First-principles data

With rev-vdW-DF2, we obtain for surface-bound AlHCl on aluminum-terminated Al₃Ti(110) a d_min(Al–Ti), adsorbate Al to surface Ti of 2.61 Å, a shortest Al-Al bond length at the adsorbate/surface interface of 2.64 Å, a d_min(H–Al), adsorbate H to surface Al of 1.75 Å, an Al-Cl bond length of the adsorbed species of 2.14 Å and an Al-H bond length of the adsorbed species of 1.81 Å.